| formula | space group | case | theory | result |
|---|---|---|---|---|
| Pb5Te7 | C2/m | - | r2SCAN+rVV10 | density 7.70 g/cc; decomposition energy ΔE$_{d}$ (compound minus competing phases) 183 meV per atom; cohesion energy 2.98 eV/atom; density of states at the Fermi level 0.46 per eV per atom |
| Y-Ni-Ga compound YNiGa$_{3}$ | Pnma | - | DFT (r2SCAN) | G-modulus 57 GPa; Young modulus 145 GPa |
| magnesium zinc sulfide MgZn$_{2}$S$_{3}$ | Cmc2$_{1}$ | - | hybrid DFT (HSE06) | calculated minimum vertical gap between the valence and conduction bands 3.84 eV |
| yttrium zirconium oxide Y$_{4}$Zr$_{3}$O$_{12}$ | P$\bar{1}$ | (1$\bar{2}$0) surface | DFT (r2SCAN) | surface energy σ 1.1 J/m2 |